First-principles data

## LaAu2Ge2 (No. 129)
r2SCAN results
La 5d PDOS at E_F (states/eV/La atom): 0.45
La 4f PDOS at E_F (states/eV/La atom): 0.093
Au 5d PDOS at E_F (states/eV/Au atom): 0.097
Ge 4s PDOS at E_F (states/eV/Ge atom): 0.038
Ge 4p PDOS at E_F (states/eV/Ge atom): 0.29

## Ge3TeSe2 (No. 156)
r2SCAN+SOC results
r2SCAN band gap with spin-orbit coupling: 0.43 eV

## La4Zn3Bi8 (I-42m)
r2SCAN+rVV10 results
R(450 nm): 52 %
R(550 nm): 51 %
R(633 nm): 52 %
R(650 nm): 52 %

## Sc2MnCo2 (No. 71)
r2SCAN results
magnetic polarization J: 0.60 T
degree of spin polarisation at the Fermi energy: -39 %

## HfH2Te (R3m)
r2SCAN results
E(VB) − E(VB−1): 0.80 eV

## CsPrS2 (No. 194)
r2SCAN+rVV10 results
mean Bader effective charge Q_B of Cs: 0.78 e
mean Bader effective charge Q_B of Pr: 1.97 e
mean Bader effective charge Q_B of S: -1.38 e

## C15H13ClN4O (No. 2)
r2SCAN+rVV10 results
E(VB) − E(VB−1): 0.00 eV

## Fr2AgInF6 (No. 225)
r2SCAN results
single-crystal elastic constant C11: 62.7 GPa
single-crystal elastic constant C12: 39.2 GPa
single-crystal elastic constant C44: 15.3 GPa

## MgTiAu4 (No. 123)
r2SCAN results
mean atoms-in-molecules (AIM) basin volume for Mg: 5.5 Å^3
mean atoms-in-molecules (AIM) basin volume for Ti: 9.9 Å^3
mean atoms-in-molecules (AIM) basin volume for Au: 22.0 Å^3

## NaReF8 (No. 129)
r2SCAN results
electron effective mass along [001]: 3.4 m_e

## Li2V6O13 (C2/m)
r2SCAN+U results
absorptive part of the interband relative permittivity at 3 eV: 1.1
absorptive part of the interband relative permittivity at 5 eV: 6.1

## half-Heusler HfRhAs (No. 216)
r2SCAN results
ΔE_hull: 0.0 meV per atom
E_coh: 5.96 eV/atom
mass density: 10.72 g/cc
spin-orbit-corrected formation energy per atom: -1.071 eV/atom